Within GGA-PBEsol, trigonal HfMoInN (hafnium molybdenum indium nitride) (P-3m1) is found to have an enthalpy of formation of -0.64 eV/atom. Within WC, monoclinic CdCu$_{2}$Se$_{3}$SiTe (Cm) is found to have an atomic volume of 23.8 Å3/atom. zinc blende boron monophosphide (-1.2% biaxial strain in the (111) plane) was studied in GFN1-xTB (tight binding), where its ΔE vs. the undeformed cell equals 4.551 meV atom⁻¹ and its half-trace of the in-plane stress tensor (compression negative) equals -5.221 GPa. tetragonal ordered K$_{0.5}$Rb$_{0.5}$SrBi (P4mm) was studied in HSE, where its calculated E$_{gap}$ equals 1.14 eV. tetragonal GeNi$_{5}$Sn (P4/mmm) was studied in BLYP, where its average DOS within approximately ±0.2 eV of the Fermi level equals 0.578 states/eV per atom. Within r2SCAN+D3(BJ)-ATM, tetragonal ordered CaSe$_{0.8}$Te$_{0.2}$ (I4/m) is found to have a static dielectric constant ε$_{0}$ of 11.3. CaSiF6 (Fm-3m) was studied in r²SCAN, where its calculated E$_{gap}$ equals 8.33 eV. tetragonal Ca$_{3}$SnSe$_{4}$ (calcium tin selenide) (P4/mmm) (at 1 GPa) was studied in HISS, where its calculated E$_{gap}$ equals 0.72 eV.